Compound	Case	Method	Remark	Result
rutile cell of 8 TiO2 formula units with substitution of 2 P for Ti and 2 N for O	lowest in energy of the arrangements tried, relaxed to σij = 0, C2 space group, indexed on the ideal rutile cell with a ≤ b	PBEsol	not checked against measurements; the rutile cell is partly reconstructed; undoped rutile TiO2 comes out much too soft; includes local shifts around the defects	average polar displacement of Ti along a 0.137 angstrom; mean polar off-centring of titanium along the b axis 0.137 angstrom; avg. Ti polar shift ∥ c 0.000 angstrom; ionic dipole moment per unit volume from formal charges 65.4 μC cm⁻²
rutile TiO2 with 1 Al for Ti and 1 Ta for Ti in 8 formula units	lowest arrangement found, (110) film clamped to the lattice of RuO2, space group Cm, the ideal rutile cell's axes a ≤ b	LDA	not checked against measurements; for one orientation of the dopants; undoped rutile TiO2 comes out much too soft; includes local shifts around the defects	average polar displacement of Ti along a 0.042 angstrom; mean polar off-centring of titanium along the b axis 0.042 angstrom; avg. Ti polar shift ∥ c 0.066 angstrom
N-doped rutile TiO2 with 1 N replacing O and 1 interstitial H per 16 formula units	lowest-energy config. found, stress = 0, SG Cm, ideal rutile axes, a ≤ b	r2SCAN+rVV10	not checked against measurements; the rutile cell can't hold a distortion that may lower it; undoped rutile TiO2 comes out much too soft; includes local shifts around the defects	average polar displacement of Ti along a 0.041 angstrom; mean polar off-centring of titanium along the b axis 0.020 angstrom; avg. Ti polar shift ∥ c 0.000 angstrom
TiO2 (anatase, 8 f.u.) with In on 1 of the Ti sites and F on 1 of the O sites	lowest arrangement found, stress-free, space group Cmm2, the ideal anatase cell's axes a ≤ b	PBEsol	not checked against measurements; includes local shifts around the defects	average polar displacement of Ti along a 0.000 angstrom; mean polar off-centring of titanium along the b axis 0.000 angstrom; avg. Ti polar shift ∥ c 0.047 angstrom; ionic dipole moment per unit volume from formal charges 4.8 μC cm⁻²
CaTiO3 perovskite with 2 N on O sites and 1 oxygen vacancy per 8 f.u.	minimum-energy configuration among those sampled, fully optimized, P1 symmetry, a ≤ b ≤ c in pseudocubic notation	r2SCAN+rVV10	not checked against measurements; includes local shifts around the defects	average polar displacement of Ti along a 0.014 angstrom; mean polar off-centring of titanium along the b axis 0.034 angstrom; avg. Ti polar shift ∥ c 0.031 angstrom
CaTiO3 (perovskite)	coherently strained (001) film, biaxial ε∥ = +1%, P1 symmetry, referred to pseudocubic axes with b ≥ a	r2SCAN+rVV10	not checked against measurements; functionals disagree on how polar it is	average polar displacement of Ti along a 0.056 angstrom; mean polar off-centring of titanium along the b axis 0.049 angstrom; avg. Ti polar shift ∥ c 0.002 angstrom
Zr-doped anatase TiO2 (1 Zr replacing Ti per 8 f.u.)	(101) film at +2% biaxial strain, space group P1, the ideal anatase cell's axes	r2SCAN+rVV10	not checked against measurements; includes local shifts around the defects	average polar displacement of Ti along a 0.005 angstrom; mean polar off-centring of titanium along the b axis 0.011 angstrom; avg. Ti polar shift ∥ c 0.003 angstrom
SrTiO3 perovskite with 1 Ti on Sr sites and 1 strontium vacancy per 4 f.u.	minimum-energy configuration among those sampled, fully optimized, P1 symmetry, a ≤ b ≤ c in pseudocubic notation	r2SCAN+rVV10	not checked against measurements; omits the quantum motion that keeps real SrTiO3 non-polar; includes local shifts around the defects	average polar displacement of Ti along a 0.116 angstrom; mean polar off-centring of titanium along the b axis 0.088 angstrom; avg. Ti polar shift ∥ c 0.495 angstrom; ionic dipole moment per unit volume from formal charges 75.3 μC cm⁻²
Ba-doped SrTiO3 perovskite (1 Ba replacing Sr per 4 f.u.)	(111) film clamped to the lattice of SrRuO3, space group Pm, pseudocubic axes a ≤ b ≤ c	LDA	not checked against measurements; functionals disagree on how polar it is; for one orientation of the dopants; its symmetry isn't settled; omits the quantum motion that keeps real SrTiO3 non-polar; includes local shifts around the defects	average polar displacement of Ti along a 0.006 angstrom; mean polar off-centring of titanium along the b axis 0.031 angstrom; avg. Ti polar shift ∥ c 0.031 angstrom
(Ga, Nb) co-doped CaTiO3 perovskite (1 Ga and 1 Nb on Ti sites per 8 f.u.)	minimum-energy configuration among those sampled, fully optimized, P1 symmetry, a ≤ b ≤ c in pseudocubic notation	r2SCAN+rVV10	not checked against measurements; functionals disagree on how polar it is; includes local shifts around the defects	average polar displacement of Ti along a 0.018 angstrom; mean polar off-centring of titanium along the b axis 0.007 angstrom; avg. Ti polar shift ∥ c 0.025 angstrom
rutile cell of 8 TiO2 formula units with substitution of 2 Y for Ti and 2 F for O	lowest in energy of the arrangements tried, relaxed to σij = 0, P1 space group, indexed on the ideal rutile cell with a ≤ b	LDA	not checked against measurements; the rutile cell is partly reconstructed; undoped rutile TiO2 comes out much too soft; includes local shifts around the defects	average polar displacement of Ti along a 0.002 angstrom; mean polar off-centring of titanium along the b axis 0.036 angstrom; avg. Ti polar shift ∥ c 0.000 angstrom; ionic dipole moment per unit volume from formal charges 7.4 μC cm⁻²
Ruddlesden-Popper phase Ba3Ti2O7	(001) film at 0% biaxial strain, space group Fmm2, the ideal Ruddlesden-Popper cell's axes a ≤ b	r2SCAN+rVV10	not checked against measurements; functionals disagree on how polar it is	average polar displacement of Ti along a 0.089 angstrom; mean polar off-centring of titanium along the b axis 0.089 angstrom; avg. Ti polar shift ∥ c 0.000 angstrom